CaCd₁₅Zn₈Se₁₆S₈ (P1) was studied in HSEsol, where its theoretical SOC-corrected band gap equals 1.94 eV, its density equals 5.23 g/cm3 and its decomposition energy ΔEd (compound minus competing phases) equals 38 meV atom⁻¹.
Mg₁₆Zn₈PoSe₁₅S₈ (P1) was studied in r²SCANh, where its theoretical SOC-corrected band gap equals 3.06 eV, its density equals 3.67 g/cm3 and its decomposition energy ΔEd (compound minus competing phases) equals 42 meV atom⁻¹.
Within hybrid DFT (HSE06), Bi25GaO39 (P1) is found to have a theoretical SOC-corrected band gap of 3.15 eV.
Rb16Li7AuAl8H48 (C2/m) was studied in r²SCANh, where its theoretical SOC-corrected band gap equals 2.14 eV, its density equals 2.65 g/cm3 and its decomposition energy ΔEd (compound minus competing phases) equals 28 meV atom⁻¹.